bare (110) face of tungsten, reaction C6H18NSi2* → CH2* + C5H16NSi2* at a full inhibitor layer of hexamethyldisilazane (bound by SiMe3(NHSiMe3) → Si2C6H18N* + ½ H2; 2.0 per nm²), supercell area of 1.48 nm²
functional: transition-state theory on r2SCAN+rVV10
remark: this method missed its lab check on layers' densities and losses; some of the layer's molecules broke further as it was packed; the products may lie far above their lowest places; with estimated vibrations
log10 of the backward rate constant (s⁻¹) at 250 °C: 9.5

model of the native oxide film on cobalt, wurtzite CoO(0001) with bridging OH at a surface density of 5.7 nm⁻², reaction O-H* + SiMe2(NMe2)2 → O-SiMe2(NMe2)* + HNMe2 (SiMe2(NMe2)2 = bis(dimethylamino)dimethylsilane), 1.40 nm² supercell, gas pressure 10 Pa
functional: transition-state theory on r2SCAN+rVV10
remark: this method missed its lab check on sticking probabilities; a lower path may exist; with estimated vibrations
log10 of the backward rate constant (s⁻¹) at 250 °C: -3.7
log10 of the reaction probability per impingement at T = 250 °C: -8.4